First-principles data

With r2SCAN, we obtain for Ag₂HgGeSSe₃ (space group No. 8) (+1% biaxial strain in the (001) plane, other dimensions held) a lowest Γ-point phonon frequency excluding acoustic modes (imaginary reported as negative) of 20.47 cm⁻¹.

Calculations on rhombohedral LaGaO3 (space group R-3c) (+1.2% uniaxial strain along [1-100]) with PBEsol yield a lowest Γ-point phonon frequency excluding acoustic modes (imaginary reported as negative) of -31.35 cm⁻¹, a mean high-frequency relative permittivity of 5.113 and a direction-averaged n(0) of 2.261.

With PET-OMAD-S (machine-learned potential), we obtain for Ti2Cr (space group Cmcm) (at 8 GPa) a lowest Γ-point phonon frequency excluding acoustic modes (imaginary reported as negative) of 127.1 cm⁻¹.

With GFN1-xTB (tight binding), we obtain for pyrite-type TiO₂ a lowest Γ-point phonon frequency excluding acoustic modes (imaginary reported as negative) of -273.5 cm⁻¹.

With PBEsol, we obtain for Au2In2BiSb (space group R3m) a lowest Γ-point phonon frequency excluding acoustic modes (imaginary reported as negative) of 32.07 cm⁻¹.

With r2SCAN, we obtain for ZrTi₂Ni₃Si₃ (space group No. 156) (+1.5% biaxial strain in the (0001) plane) a lowest Γ-point phonon frequency excluding acoustic modes (imaginary reported as negative) of 119.1 cm⁻¹.

With r2SCAN, we obtain for Zn₈Se₃Te₅ (space group No. 156) a lowest Γ-point phonon frequency excluding acoustic modes (imaginary reported as negative) of 22.23 cm⁻¹, a lattice thermal conductivity (κxx + κyy + κzz)/3 at 300 K of 9.006 W/(m·K), a phonon thermal conductivity κph in the plane normal to c at 300 K of 9.724 W/(m·K), a c-axis lattice thermal conductivity at 300 K of 7.569 W/(m·K) and an average lattice thermal conductivity of the isotopically pure crystal at 300 K of 9.357 W/(m·K).

Calculations on ScAl₃N₄ (space group No. 160) (-0.75% biaxial strain in the (0001) plane) with PBEsol yield a lowest Γ-point phonon frequency excluding acoustic modes (imaginary reported as negative) of 86.63 cm⁻¹, a mean high-frequency relative permittivity of 5.396, a direction-averaged n(0) of 2.323 and an extraordinary minus ordinary refractive index of -0.051.

With PBEsol, we obtain for La4AlGa3 (space group Cm) (-1% biaxial strain in the (001) plane) a lowest Γ-point phonon frequency excluding acoustic modes (imaginary reported as negative) of 63.43 cm⁻¹.

With PBEsol, we obtain for TiNbCSi (space group Pmm2) a lowest Γ-point phonon frequency excluding acoustic modes (imaginary reported as negative) of 77.52 cm⁻¹.

With PBEsol, we obtain for BaHfAs₂O₈ (space group No. 12) (on the lattice of BaTiAs2O8) a lowest Γ-point phonon frequency excluding acoustic modes (imaginary reported as negative) of -37.20 cm⁻¹, a mean high-frequency relative permittivity of 3.394 and a direction-averaged n(0) of 1.842.

Calculations on SrPb₂Bi (space group No. 123) (+1.6% biaxial strain in the (110) plane) with PET-OMat-S (machine-learned potential) yield a lowest Γ-point phonon frequency excluding acoustic modes (imaginary reported as negative) of 16.91 cm⁻¹.

Calculations on Sn₃S₂Se₄ (space group No. 8) with r2SCAN+D3(BJ) yield a lowest Γ-point phonon frequency excluding acoustic modes (imaginary reported as negative) of 53.95 cm⁻¹.

With r2SCAN, we obtain for In₂C (space group No. 194) a lowest Γ-point phonon frequency excluding acoustic modes (imaginary reported as negative) of 39.27 cm⁻¹.

With r2SCAN, we obtain for ZrReSn₂S₈ (space group No. 12) a lowest Γ-point phonon frequency excluding acoustic modes (imaginary reported as negative) of 13.21 cm⁻¹.

Calculations on MoCuAl (space group Imma) with MACE-MPA-0 (machine-learned potential) yield a lowest Γ-point phonon frequency excluding acoustic modes (imaginary reported as negative) of 63.28 cm⁻¹.